Calculated properties

Calculations on Y on Al's site next to interstitial N in wurtzite AlN (P63mc) (charge +1, spin 1, about C1 symmetry) with r²SCAN on HSE06 geometries yield a summed spin population Σρ(Al) of 0.12 electrons, a summed spin population Σρ(N) of 1.83 electrons and a summed spin population Σρ(Y) of 0.05 electrons.
With hybrid DFT (HSE06), we obtain for Mo_Al in sapphire (Al2O3) (q = +1, S = 1, approximate C1 symmetry) a summed spin population Σρ(Al) of 0.04 electrons, a summed spin population Σρ(Mo) of 1.58 electrons and a summed spin population Σρ(O) of 0.38 electrons.